DFT results

Crystal & Case & Theory & Remark & Result \\
\hline
6-atom Mn cluster on CH$_{3}$-terminated Si(111), with one CH$_{3}$ per top-layer Si atom & lowest-lying isomer found, unreacted with the support & DFT-PBEsol & the same calculation in r2SCAN+rVV10 missed its lab check; may include a change of the surface itself; includes a change of depth between the clusters; rests on an intact structure that is metastable against reacting with the surface; a cluster changed between flat and heaped in this method; its magnetic state differs between methods; the flat form isn't level & E_4 + E_2 − E$_{N}$ (adsorbed clusters, N the total number of atoms) 1.43 eV \\
Cu_6 cluster on α-cristobalite SiO$_{2}$(101) (2.4 OSiMe3/nm², 2.4 OH/nm²) & lowest-lying isomer found, unreacted with the support & DFT-PBEsol & the same calculation in r2SCAN+rVV10 missed its lab check; may include a change of the surface itself; an atom lies within the surface; rests on an intact structure that is metastable against reacting with the surface & E_4 + E_2 − E$_{N}$ (adsorbed clusters, N the total number of atoms) 1.69 eV; E_3 + E_3 − E$_{N}$ (adsorbed clusters, N the total number of atoms) 3.10 eV \\